First-principles data

At the r2SCAN shifted to the HSE06 gap level, CdPdNpO₆ (space group #163) shows a n_∞ of 2.46, an optical permittivity ε_opt of 6.04, an index of refraction at 589 nm of 2.63, a double refraction at long wavelengths of 0.292, a refractive-index anisotropy at 589 nm of 0.355 and an Abbe number of 8.7. At the r2SCAN+rVV10 shifted to the HSE06 gap level, TlYBr₄ (space group #12) shows a n_∞ of 1.97, an optical permittivity ε_opt of 3.86, an index of refraction at 589 nm of 2.03, a double refraction at long wavelengths of 0.115, a refractive-index anisotropy at 589 nm of 0.136 and an Abbe number of 21. At the r2SCAN shifted to the HSE06 gap level, K₃Th₂NpN₆ (space group #12) shows a n_∞ of 2.41, an optical permittivity ε_opt of 5.79, an index of refraction at 589 nm of 2.59, a double refraction at long wavelengths of 0.419, a refractive-index anisotropy at 589 nm of 0.539 and a threshold energy for direct absorption of 1 per micrometer of 2.61 eV. At the r2SCAN shifted to the HSE06 gap level, Li₃ScIn₂O₆ (space group #12) shows a n_∞ of 1.90, an optical permittivity ε_opt of 3.63, an index of refraction at 589 nm of 1.94, a double refraction at long wavelengths of 0.068, a refractive-index anisotropy at 589 nm of 0.072 and an Abbe number of 37. According to r2SCAN shifted to the HSE06 gap, TbYO₂(OH)₂ (space group #6) has a n_∞ of 1.83, an optical permittivity ε_opt of 3.36, an index of refraction at 589 nm of 1.86, a double refraction at long wavelengths of 0.050, a refractive-index anisotropy at 589 nm of 0.052 and an Abbe number of 50. At the r2SCAN+rVV10 shifted to the HSE06 gap level, C₆H₄Cl₈N₂P₄ (space group #14) shows a n_∞ of 1.85, an optical permittivity ε_opt of 3.44, an index of refraction at 589 nm of 1.90, a double refraction at long wavelengths of 0.105, a refractive-index anisotropy at 589 nm of 0.111 and an Abbe number of 25. At the r2SCAN shifted to the HSE06 gap level, LiSr₃IrO₆ (space group #15) shows a n_∞ of 2.32, an optical permittivity ε_opt of 5.38, an index of refraction at 589 nm of 2.44, a double refraction at long wavelengths of 0.102, a refractive-index anisotropy at 589 nm of 1.884 and a threshold energy for direct absorption of 1 per micrometer of 1.60 eV. At the r2SCAN+rVV10 shifted to the HSE06 gap level, (NH4)2Zn5(HPO3)6·4H2O (space group P-1) shows a n_∞ of 1.56, an optical permittivity ε_opt of 2.43, an index of refraction at 589 nm of 1.57, a double refraction at long wavelengths of 0.026, a refractive-index anisotropy at 589 nm of 0.026 and an Abbe number of 69. At the r2SCAN shifted to the HSE06 gap level, chalcopyrite BeSnN₂ shows a n_∞ of 2.40, an optical permittivity ε_opt of 5.75, an index of refraction at 589 nm of 2.54, a double refraction at long wavelengths of 0.097, a refractive-index anisotropy at 589 nm of 0.130 and a threshold energy for direct absorption of 1 per micrometer of 2.47 eV. According to r2SCAN shifted to the HSE06 gap+SOC, PbSnI₄ (space group #12) has a n_∞ of 2.62, an optical permittivity ε_opt of 6.87, an index of refraction at 589 nm of 3.04, a double refraction at long wavelengths of 0.094, a refractive-index anisotropy at 589 nm of 0.271 and a threshold energy for direct absorption of 1 per micrometer of 2.10 eV. According to r2SCAN+rVV10 shifted to the HSE06 gap, Bi₂MgF₁₂ (space group #2) has a n_∞ of 1.60, an optical permittivity ε_opt of 2.55, an index of refraction at 589 nm of 1.62, a double refraction at long wavelengths of 0.027, a refractive-index anisotropy at 589 nm of 0.029 and an Abbe number of 33. According to r2SCAN shifted to the HSE06 gap, Na₃NpO₄ (space group #69) has a n_∞ of 1.84, an optical permittivity ε_opt of 3.38, an index of refraction at 589 nm of 1.88, a double refraction at long wavelengths of 0.150, a refractive-index anisotropy at 589 nm of 0.168 and an Abbe number of 21. At the r2SCAN+rVV10 shifted to the HSE06 gap level, Ba₃Ta₂S₈ (space group #10) shows a n_∞ of 2.76, an optical permittivity ε_opt of 7.62, an index of refraction at 589 nm of 3.33, a double refraction at long wavelengths of 0.036, a refractive-index anisotropy at 589 nm of 0.095 and a threshold energy for direct absorption of 1 per micrometer of 1.71 eV. According to r2SCAN+rVV10 shifted to the HSE06 gap, lead bromoiodide (space group #156) has a n_∞ of 2.34, an optical permittivity ε_opt of 5.47, an index of refraction at 589 nm of 2.49, a double refraction at long wavelengths of 0.070, a refractive-index anisotropy at 589 nm of 0.088 and an Abbe number of 12. According to r2SCAN+rVV10 shifted to the HSE06 gap, CeBiCl₆ (space group #12) has a n_∞ of 1.77, an optical permittivity ε_opt of 3.13, an index of refraction at 589 nm of 1.79, a double refraction at long wavelengths of 0.072, a refractive-index anisotropy at 589 nm of 0.076 and an Abbe number of 47. According to r2SCAN shifted to the HSE06 gap, RbMgBe₃F₉ (space group #188) has a n_∞ of 1.34, an optical permittivity ε_opt of 1.80, an index of refraction at 589 nm of 1.34, a double refraction at long wavelengths of 0.003, a refractive-index anisotropy at 589 nm of 0.003 and an Abbe number of 140.